Calculations on the atomic H adsorbate on the CoSi₂ (110) facet terminated by both Co and Si (8 H adatoms per cell (9.9 nm⁻²), the most weakly bound one in its preferred site while the rest remain adsorbed) with rev-vdW-DF2 (remark: metastable, as a structure with another adatom moved lies lower) yield a height of H above the clean surface's top atoms of 1.09 Å, a distance from H to the nearest Co of 1.67 Å, a distance from H to the nearest Si of 1.68 Å, a distance from H to the nearest other H of the layer of 2.31 Å and a Bader charge of H of -0.44 e.
Calculations on the surface-bound H atom on the Al-terminated NiAl(100) slab (7 H adatoms per cell (10.6 nm⁻²), the most weakly bound one in its preferred site while the rest remain adsorbed) with rev-vdW-DF2 yield a height of H above the clean surface's top atoms of 1.64 Å, a distance from H to the nearest Al of 1.60 Å, a distance from H to the nearest other H of the layer of 2.81 Å and a Bader charge of H of -0.63 e.